Sc2Ti2O7 in C2/m, no. 12 by r2SCAN+U+rVV10 -> density 3.45 g/cm³, energy above competing phases 35 meV/atom
Ca2Zn5Ge in Cmcm, no. 63 by DFT (r2SCAN) -> density 5.18 g/cm³, energy above competing phases 39 meV/atom, cohesive energy 2.29 eV/atom, states at Fermi level 0.52 per eV per atom